formula; symmetry; system; functional; remark; result
BiSbBr6; C2; -; DFT (PBE); -; electron effective mass 0.61 m0
hafnium disulfide; -; I(S) center in a sheet, 1 out of 24; DFT-LDA; doubtful: it includes the strain energy of another functional's geometry; substitutional energy 0.41 eV
RbAg4In6; P-6m2; Hg(Ag) center (9-fold site), 12.5% Hg substitution; rev-vdW-DF2; -; electronic density of states near the Fermi level (within about 0.4 eV) 0.358 states/eV per atom
Ba2CuHgS4; P4/mmm; -; revPBE; doubtful; electronic density of states near the Fermi level (within about 0.4 eV) 0.123 states/eV per atom
InGa2N3; Cmc21; (100) surface, 5.0 Å film; DFT (PBEsol); -; ionization potential 5.98 eV
TlGa3Ge4Te4; Cm; sheet, 1 layer; PET-OMat-S+D3(BJ) (machine-learned potential); -; formation energy -0.10 eV per atom
ferroelectric LiTaO3; R3c; (11-20) surface, 5.1 Å film; DFT (PBE); -; ionization potential 6.42 eV
Al2GaNb3N8; Pm; -; rev-vdW-DF2; -; formation energy -0.93 eV per atom
(110) zinc tin antimonide surface; I-42d; d_slab = 4.4 Å; DFT (PBEsol); -; E_vac − E_CBM 4.33 eV
In4Te3; R-3m; neutral Te vacancy (site 2 of 2), 28-atom cell, Te-rich; PET-MAD-S 1.6 (machine-learned potential); -; E_f 1.74 eV
Mg3Au; P6_3/mmc; -; DFT (PBEsol); -; electronic density of states near the Fermi level (within about 0.4 eV) 0.305 states/eV per atom
TiPtSi2; Pmn21; (100) surface, 3.6 Å film; DFT (PBE); -; E_vac − E_CBM 3.82 eV